First-principles data

| compound | space group | case | theory | remark | result |
|---|---|---|---|---|---|
| polar Pca2_1 ZrO2(001) slab between the Ti faces of two TiN(111) electrodes shorted together | - | 8 cation planes thick, rock-salt TiN strained to fit the film, abrupt single-domain model, polarization counted from cubic fluorite, with 1/2 N added for each outermost cation at its top interface, polarized away from the top interface | RPBE on r²SCAN+rVV10 geometries | the same calculation in HSE06 missed its lab check; a band edge is near the Fermi level in r2SCAN+rVV10, so carriers may spill into the film; electrons in the film probably pin an interface's barrier | EC − EF at the interface that the polarisation points away from 0.82 eV; φBn at the interface where P points from the film into the electrode 0.22 eV; hole barrier height for polarization directed away from the interface 3.14 eV; EF − EV at the interface that the polarisation points towards 3.74 eV |
| single Ti adatom on a free-standing 2H-WSe2 monolayer biaxially strained by −2% (compressive) | - | - | r²SCAN+rVV10+SOC | the same atoms are lower as another defect; such values missed their lab check | (+/0) charge transition level above the VBM 0.67 eV; (+/0) charge transition level below the CBM 0.76 eV; (+1/0) charge transition level relative to the vacuum level -4.36 eV; (0/−) charge transition level above the VBM 1.72 eV; (0/−) charge transition level below the CBM -0.30 eV; (0/-1) charge transition level relative to the vacuum level -3.30 eV |
| (111) surface of iridium with 25% of its fcc hollows occupied by oxygen in a 2×2 superstructure | - | C atom (in C3H9AlN; bonded to 3 H and N; one of 3 alike) of reacted AlH3(NMe3) (split into C3H11AlN (on Ir and O) and H (on Ir)), surface concentration Γ = 0.98 nm⁻² | PBEsol ΔSCF on r²SCAN+rVV10 geometries | its lab check passed, but had no case like this; other products may be lower; the hole is probably overscreened in this small cell | binding energy of the C 1s photoemission line (zero at the Fermi level, calibrated using one measured line) 286.87 eV |
| hydrogen-passivated Si(100)-2×1 surface with one hydrogen atom on each dimer atom | - | etch step Br2(g) → Br (on a further Si and a further Si) + Br (on a further Si), with the surface's Si-Si parted (the first reaction of Br2 near the Si-Si back bond of (*Si)2SiBr2; once the site has reacted with 1 HBr), lateral cell size: 1.18 nm² | transition-state theory on r²SCAN+rVV10 | this method missed its lab check on barriers; a lower path may exist; another bond may react more easily | log10 of the reaction rate per free site in s⁻¹ from the gas phase at 1 Torr and 25 °C -0.2; log10 of the reaction rate per free site in s⁻¹ from the gas phase at 1 Torr and 250 °C 0.6; log10 of the reaction rate per free site in s⁻¹ from the gas phase at 1 Torr and 600 °C 1.2; log10 of the forward rate constant (s⁻¹) at 25 °C, starting from the adsorbed reactant 4.2; log10 of the forward rate constant (s⁻¹) at 250 °C, starting from the adsorbed reactant 7.5; log10 of the forward rate constant (s⁻¹) at 600 °C, starting from the adsorbed reactant 9.2 |
| homogeneous gas-phase ligand exchange Sn(N(CH3)2)4 + SiH2Cl2 → Sn(N(CH3)2)3Cl + SiH2ClN(CH3)2 | - | - | transition-state theory with Eckart tunneling on r²SCAN-D4//ωB97X-D3(BJ) | not checked against measurements; part of the path wasn't followed, so the barrier may be higher; a lower saddle may exist; overstated, as the saddle lies below the reactants | decadic logarithm of the reaction rate constant in cm³ per molecule per second at 100 °C in the high-pressure limit -15.7; decadic logarithm of the reaction rate constant in cm³ per molecule per second at 200 °C in the high-pressure limit -15.7; decadic logarithm of the reaction rate constant in cm³ per molecule per second at 300 °C in the high-pressure limit -15.7; decadic logarithm of the reaction rate constant in cm³ per molecule per second at 400 °C in the high-pressure limit -15.6 |
| a Si dangling bond (backed by three N) near the interface of Si3N4 on GaN(1-100) | - | 4.5 Å into the amorphous Si3N4 from interface 1, Fermi level at the VBM of GaN, against H2 molecules | HSE06 | one site in one model; not checked against measurements | defect formation energy from the H-passivated site, charge state +1 -1.67 eV; defect formation energy from the H-passivated site, charge state 0 1.56 eV; defect formation energy from the H-passivated site, charge state -1 4.77 eV |
| oxygen vacancy with 2 incorporated hydrogen atoms near the interface of amorphous ZrO2 on amorphous Al2O3 | - | distance from interface 1 into the amorphous Al2O3: 0.1 Å | r²SCAN | one site in one model; the passivant doesn't stay bonded at the defect; the defect moves or rebonds away from this site; a nearby site is lower; a lower state of another sort isn't counted; its depth differs with its charge; the same calculation in HSE06 missed its lab check | (+4/+2) charge transition level above the a-ZrO2 VBM 2.68 eV |
| antipolar orthorhombic (Pbca) ZrO2 co-doped with 6.25 cat.% Mg and 6.25 cat.% Mo | - | stress-free, Zr28Mg2Mo2O64 SQS supercell, one configuration | HSE06 on r²SCAN+rVV10 geometries | not checked against measurements | computed band gap (counting any defect levels) 3.3 eV |
| fluorinated wurtzite ZnO(10-10), with 11.9 F per nm² | - | surface Zn atom (bonded to 2 F and O, and to Cl of the adsorbate; 1.4 Å below the adsorbate-free surface's top heavy atom) beside intact adsorbed HfCl4, coverage 0.75 per nm² | r²SCAN ΔSCF on r²SCAN+rVV10 geometries | its lab check passed, but had no case like this; the surface is metastable, as it has a lower form; its calibration, in a metal, may not carry over; at best metastable, as a reacted form is lower; a bond of the surface opens | Zn 2p3/2 BE (vs. E_vac of the adsorbate-free surface, one-point calibration to experiment) 1029.13 eV |
| Ga vacancy near the interface of SiO2 on polar Al0.25Ga0.75N | - | 3.9 Å into the Al0.25Ga0.75N from interface 2, the N face, (000-1), of Al0.25Ga0.75N against SiO2, at a site bonded to 4 N, Fermi level at the VBM of Al0.25Ga0.75N, against α-Ga | HISS | one site in one model; a broken-symmetry spin state; a hybrid's energy for a metal is a doubtful reference; not checked against measurements | E_form(q = +1) 6.50 eV |
| amorphous InGaZnO4 with 6.9 OH/nm² | - | band of the W-O stretch of OH bonded to Ga and W (one mode per cell) at the reacting site after the step O-WF5* + H2O → O-WF4(OH)* + HF (earlier: WF6 binds at O-H and loses F as HF), slab model with a cell area of 1.2 nm² | rev-vdW-DF2 | such values missed their lab check in r2SCAN+rVV10; one small patch, and a learned potential made the glass; the product may have lower forms | harmonic wavenumber 399 cm^-1 |
| the aqueous cleavage of the Zr-O bond of Zr(OH)3-OZr(OH)3 (a cluster model of ZrO2) by HF2⁻ | - | 4 further explicit waters, etchant at 1 mol/L, a path on which the metal first binds the new group | LC-ωPBE-D3(BJ)/SMD//B3LYP-D4 | this method missed its lab check; the change with temperature is unreliable; the metal has fewer neighbors than in many solids, so may react far more easily than its film; the metal may hold too few waters; ωB97M-V's barriers on metals are below measured ones; forms with a further bridge, which can be much lower, were left out | log10 of the reaction rate per bond in 1/s from the Eyring equation at 80 °C with 1 M etchant 4.1 |
| AlMo3 | Pm-3n, No. 223 | C bound to the Mo vacancy, C coordination: 4 Mo + 2 Al | r²SCAN | rough, from a coarse k-mesh | relaxation volume -4.0 Å^3 |
| platinum | Fm-3m, No. 225 | freestanding (111) thin film (t = 1.13 nm), 5-atomic-layer slab, ordered H adsorption on the top side at a coverage of 7.5 × 10¹⁴ atoms/cm², conduction along [10-1] at 300 K | PBEsol | not checked against measurements | ballistic electrical conductance per unit width with a rigid -0.2 eV shift of the Fermi level 24.8 G₀/nm; ballistic electrical conductance per unit width with a rigid -0.1 eV shift of the Fermi level 26.6 G₀/nm; ballistic electrical conductance per unit width with a rigid +0.1 eV shift of the Fermi level 19.7 G₀/nm; ballistic electrical conductance per unit width with a rigid +0.2 eV shift of the Fermi level 17.5 G₀/nm |
| non-crystalline In–Ga–Zn oxide with [In]:[Ga]:[Zn] = 2:1:1 | - | O atom (bonded to 4 In; 2.75 Å from the defect) at interstitial H (charge +1; as a hydroxyl; nearest metals Zn at 2.6 Å, In at 2.7 Å, In at 3.0 Å, In at 3.0 Å and In at 3.0 Å) | r²SCAN | such values missed their lab check; a learned potential made the glass; includes a lasting rearrangement of the glass | ¹⁷O quadrupolar coupling constant C_Q -2.76 MHz; quadrupolar asymmetry 0.89 |
| gaseous Ir(allyl)2 | - | name: bis(allyl)iridium | G0W0@ωB97X-D3(BJ)//ωB97X-D3(BJ) | not checked against measurements | vertical ionization energy from occupied level 13 (counted from the HOMO, degenerate levels as one) 13.3 eV; vertical ionization energy from occupied level 14 (counted from the HOMO, degenerate levels as one) 14.1 eV; vertical ionization energy from occupied level 15 (counted from the HOMO, degenerate levels as one) 14.7 eV; vertical ionization energy from occupied level 16 (counted from the HOMO, degenerate levels as one) 16.3 eV; vertical ionization energy from occupied level 17 (counted from the HOMO, degenerate levels as one) 18.6 eV; vertical ionization energy from occupied level 18 (counted from the HOMO, degenerate levels as one) 21.6 eV |